Computed values

PBEsol ΔSCF on r2SCAN+rVV10 geometries predicts that a surface In atom (bonded to 5 O, and to F of the adsorbate; 1.2 Å below the adsorbate-free surface's top heavy atom; one of 4 alike) beside reacted ClF3 (split into ClF2 (on In and O) and F (on In)) on adsorbate-free In₂O₃(111) in the bixbyite structure (adsorbate coverage of 0.56 per nm²) (remark: its lab check passed, but had no case like this; its calibration, in a metal, may not carry over; other products may be lower) has an In 3d5/2 core-level binding energy (CLBE, from the surface's pre-adsorption vacuum level, aligned to one measured peak) of 449.41 eV.